NaCl-type PSn, r2SCAN-relaxed structure by r2SCAN + SOC + Boltzmann transport with a constant relaxation time (remark: the same calculation in r2SCAN missed its lab check on Hall coefficients for a constant mean free path) => ordinary weak-field Hall coefficient at 295 K (negative if electron-like) -1.90 ×10⁻¹⁰ m³/C
Ta5Ge3B (space group P63/mcm), r2SCAN structure by HSE06 + Boltzmann transport with a constant relaxation time (remark: the same calculation in r2SCAN missed its lab check on Hall coefficients for a constant mean free path; a component's sign depends on the scattering that is assumed) => ordinary weak-field Hall coefficient at 295 K (negative if electron-like) (field along a) -6.22 ×10⁻¹⁰ m³/C, ordinary weak-field Hall coefficient at 295 K (negative if electron-like) (field along c) -3.07 ×10⁻¹⁰ m³/C, ordinary weak-field Hall coefficient at 295 K (negative if electron-like) (averaged over directions) -5.17 ×10⁻¹⁰ m³/C
Y5Ge3C (space group P63/mcm), r2SCAN structure by HSE06 + Boltzmann transport with a constant relaxation time (remark: the same calculation in r2SCAN missed its lab check on Hall coefficients for a constant mean free path; so anisotropic that a polycrystal's value can lie far from the mean) => ordinary weak-field Hall coefficient at 295 K (negative if electron-like) (field along a) 6.54 ×10⁻¹⁰ m³/C, ordinary weak-field Hall coefficient at 295 K (negative if electron-like) (field along c) -47.9 ×10⁻¹⁰ m³/C, ordinary weak-field Hall coefficient at 295 K (negative if electron-like) (averaged over directions) -11.6 ×10⁻¹⁰ m³/C
monoclinic BaIr2Si2 (space group P21/c, #14), relaxed using the r2SCAN functional, b the shortest axis and a the longest by LAK + Boltzmann transport with a constant mean free path (remark: the same calculation in r2SCAN missed its lab check; so anisotropic that a polycrystal's value can lie far from the mean) => ordinary weak-field Hall coefficient at 295 K (negative if electron-like) (averaged over directions) 3.47 ×10⁻¹⁰ m³/C